Simulation summary

According to RPBE//rev-vdW-DF2, an adlayer of atomic F on Al-terminated Al3Ta(110) (1.4 nm² cell) (remark: not checked against measurements) has a mean formation energy per adsorbate (0.7 per nm², against F2(g)) of -4.14 eV, a mean formation energy per adsorbate (4.3 per nm², against F2(g)) of -4.13 eV, a mean formation energy per adsorbate (6.5 per nm², against F2(g)) of -4.10 eV and a mean formation energy per adsorbate (8.6 per nm², against F2(g)) of -4.09 eV.
According to RPBE//rev-vdW-DF2, an adlayer of atomic Mo on Mo(110) (1.12 nm² cell) (remark: not checked against measurements) has a mean formation energy per adsorbate (0.9 per nm², against Mo(s)) of 0.99 eV and a mean formation energy per adsorbate (14.3 per nm², against Mo(s)) of -0.01 eV.
According to optB88-vdW//rev-vdW-DF2, an adlayer of atomic N on Si-terminated C49-TiSi2(021) (axes a < c < b) (1.36 nm² cell) (remark: not checked against measurements) has a mean formation energy per adsorbate (0.7 per nm², against N2(g)) of -1.40 eV, a mean formation energy per adsorbate (2.2 per nm², against N2(g)) of -1.39 eV, a mean formation energy per adsorbate (3.7 per nm², against N2(g)) of -1.36 eV and a mean formation energy per adsorbate (5.9 per nm², against N2(g)) of -1.22 eV.
According to r²SCAN+rVV10//rev-vdW-DF2, an adlayer of Cp on Mo/Si-terminated tetragonal MoSi2(110) (surface cell area 1.25 nm²) (remark: not checked against measurements) has a mean formation energy per adsorbate (0.8 per nm², against CH4(g) and H2(g)) of 5.61 eV, a mean formation energy per adsorbate (1.6 per nm², against CH4(g) and H2(g)) of 5.69 eV, a mean formation energy per adsorbate (2.4 per nm², against CH4(g) and H2(g)) of 5.75 eV, a mean formation energy per adsorbate (3.2 per nm², against CH4(g) and H2(g)) of 5.93 eV, a mean formation energy per adsorbate (4.0 per nm², against CH4(g) and H2(g)) of 6.28 eV and a mean formation energy per adsorbate (4.8 per nm², against CH4(g) and H2(g)) of 6.53 eV.
According to optB88-vdW//rev-vdW-DF2, a layer of adsorbed CN on silicon-terminated TaSi₂ (101̄2) (surface cell area 1.53 nm²) (remark: not checked against measurements; the surface itself rearranges) has a mean formation energy per adsorbate (5.2 per nm², against CH4(g), NH3(g) and H2(g)) of 2.02 eV.
According to RPBE//rev-vdW-DF2, NH₂/CoSi₂(110), Co/Si-terminated surface (surface cell area 1.21 nm²) (remark: not checked against measurements) has a mean formation energy per adsorbate (13.2 per nm², against NH3(g) and H2(g)) of 0.31 eV.
At the RPBE//rev-vdW-DF2 level, cobalt (0001) substrate carrying an adsorbed layer of atomic boron (surface cell area 0.85 nm²) (remark: not checked against measurements; the surface itself rearranges) shows a mean formation energy per adsorbate (23.5 per nm², against BH3(g) and H2(g)) of -0.87 eV.
According to RPBE//rev-vdW-DF2, atomic Ni adlayer on Al/Ni-terminated NiAl(110) (surface cell area 0.94 nm²) (remark: not checked against measurements; lies above a mixture of thinner and denser layers in rev-vdW-DF2) has a mean formation energy per adsorbate (4.3 per nm², against Ni(s)) of 0.56 eV, a mean formation energy per adsorbate (8.5 per nm², against Ni(s)) of 0.35 eV and a mean formation energy per adsorbate (12.8 per nm², against Ni(s)) of 0.25 eV.
According to RPBE//rev-vdW-DF2, surface-bound CH₃C on the (211) facet of rhodium (surface cell area 1.07 nm²) has a mean formation energy per adsorbate (0.9 per nm², against CH4(g) and H2(g)) of 1.58 eV, a mean formation energy per adsorbate (2.8 per nm², against CH4(g) and H2(g)) of 1.68 eV, a mean formation energy per adsorbate (3.7 per nm², against CH4(g) and H2(g)) of 1.73 eV, a mean formation energy per adsorbate (5.6 per nm², against CH4(g) and H2(g)) of 1.84 eV, a mean formation energy per adsorbate (7.5 per nm², against CH4(g) and H2(g)) of 2.00 eV and a mean formation energy per adsorbate (8.4 per nm², against CH4(g) and H2(g)) of 2.14 eV.
At the r²SCAN+rVV10//rev-vdW-DF2 level, CN* on Al-terminated θ-CuAl₂(001) (surface cell area 1.46 nm²) (remark: not checked against measurements; the surface itself rearranges; lies above a mixture of thinner and denser layers in rev-vdW-DF2) shows a mean formation energy per adsorbate (5.5 per nm², against CH4(g), NH3(g) and H2(g)) of 2.55 eV and a mean formation energy per adsorbate (8.2 per nm², against CH4(g), NH3(g) and H2(g)) of 2.67 eV.
According to optB88-vdW//rev-vdW-DF2, surface-bound CH₂CHCH₂ on the (211) facet of iridium (surface cell area 1.09 nm²) has a mean formation energy per adsorbate (0.9 per nm², against CH4(g) and H2(g)) of 0.83 eV, a mean formation energy per adsorbate (1.8 per nm², against CH4(g) and H2(g)) of 0.88 eV, a mean formation energy per adsorbate (2.7 per nm², against CH4(g) and H2(g)) of 0.98 eV, a mean formation energy per adsorbate (3.7 per nm², against CH4(g) and H2(g)) of 1.30 eV, a mean formation energy per adsorbate (4.6 per nm², against CH4(g) and H2(g)) of 1.69 eV and a mean formation energy per adsorbate (5.5 per nm², against CH4(g) and H2(g)) of 2.00 eV.
According to optB88-vdW//rev-vdW-DF2, CH-covered Si-terminated PtSi(011) (cell axes b < a < c) (surface cell area 1.58 nm²) (remark: not checked against measurements) has a mean formation energy per adsorbate (0.6 per nm², against CH4(g) and H2(g)) of 2.00 eV.
According to r²SCAN+rVV10//rev-vdW-DF2, an adlayer of CH3O on Ni/Si-terminated NiSi(111) (1.16 nm² cell) (remark: not checked against measurements; the surface itself rearranges; at best metastable in rev-vdW-DF2; may be far too high, as forms that rebuild the surface were set aside) has a mean formation energy per adsorbate (12.1 per nm², against CH4(g), H2O(g) and H2(g)) of 0.88 eV.
According to r²SCAN+rVV10//rev-vdW-DF2, an adlayer of acac on Al-terminated RuAl(100) (1.61 nm² cell, acac: acetylacetonate) (remark: not checked against measurements; lies above a mixture of thinner and denser layers in rev-vdW-DF2) has a mean formation energy per adsorbate (1.2 per nm², against CH4(g), H2O(g) and H2(g)) of 3.50 eV, a mean formation energy per adsorbate (1.9 per nm², against CH4(g), H2O(g) and H2(g)) of 3.48 eV and a mean formation energy per adsorbate (4.3 per nm², against CH4(g), H2O(g) and H2(g)) of 4.21 eV.
According to rev-vdW-DF2, an adlayer of acac on Ru(101̄1) (1.59 nm² cell, acac: acetylacetonate) (remark: not checked against measurements; a forced packing, past saturation) has a mean formation energy per adsorbate (4.4 per nm², against CH4(g), H2O(g) and H2(g)) of 4.53 eV.
According to r²SCAN+rVV10//rev-vdW-DF2, a layer of adsorbed NH₂ on silicon-terminated NbSi₂ (101̄2) (surface cell area 1.53 nm²) (remark: not checked against measurements; the surface itself rearranges; may be far too high, as forms that rebuild the surface were set aside) has a mean formation energy per adsorbate (15.6 per nm², against NH3(g) and H2(g)) of -0.20 eV.